Ga2SiS(110) in I-42d, No. 122, 5.9 Å thick layer by HSE06 -> ionization potential 5.43 eV
BaSr5Ti4O14 in Cmmm by HSE06 -> mean distance from Ba to its 9 nearest neighbours 2.790 Å
AuAg2In in I-4m2, Cd substituting for In, 1 in 8 by PET-OMAD-S (machine-learned potential) -> substitution energy -0.02 eV
Zr8Au(100) in I4/mmm, No. 139, 4.8 Å thick layer by HISS -> work function 3.36 eV
Mg4PtSi2 in R-3m, (11-20) surface, 8.8 Å film by HISS -> calculated band gap 0.00 eV
MgV5Ru6(001) in Immm, No. 71, 6.3 Å thick layer by r2SCAN+rVV10 (remark: doubtful: it includes the strain energy of another functional's geometry) -> surface energy 3.25 J/m2
SrMg4Pd2 in P42/mnm, No. 136 by HISS -> density of states within about 0.4 eV of the Fermi level 0.352 states/eV per atom
Ti2Cr2GaS8 in Imm2, No. 44, neutral gallium antisite on the chromium site, 26 atoms per supercell by r²SCAN -> mean outward shift of the defect site's first shell of neighbours 0.042 Å, largest shift of a host atom 0.093 Å